Computed values

| formula | symmetry | case | theory | result |
|---|---|---|---|---|
| KEuPd5Zn5 | Cmm2 | on the lattice of KEuPd5Cu5 | DFT (PBEsol) | mean distance to the nearest neighbour 2.607 Å; mean distance from the Zn site to its first shell of neighbours 2.551 Å |
| TaVRe | Imma, #74 | uniaxial strain ∥ [001]: +2%, transverse dimensions constant | DFT (PBEsol) | density of states within about 0.2 eV of the Fermi level 0.924 states/eV per atom; energy relative to the unstrained cell 6.590 meV/atom; uniaxial stress, positive in tension 6.834 GPa |